gaseous InCl2(iPr-amd), name: dichloro(N,N'-diisopropylacetamidinato)indium; G0W0@ωB97X-D3(BJ)//ωB97X-D3(BJ) (remark: not checked against measurements); binding energy of occupied level 26 counted down from the HOMO, degenerate levels counted once: 24.6 eV; binding energy of occupied level 27 counted down from the HOMO, degenerate levels counted once: 24.8 eV; binding energy of occupied level 28 counted down from the HOMO, degenerate levels counted once: 25.0 eV; binding energy of occupied level 29 counted down from the HOMO, degenerate levels counted once: 25.1 eV; binding energy of occupied level 30 counted down from the HOMO, degenerate levels counted once: 25.5 eV; binding energy of occupied level 31 counted down from the HOMO, degenerate levels counted once: 27.5 eV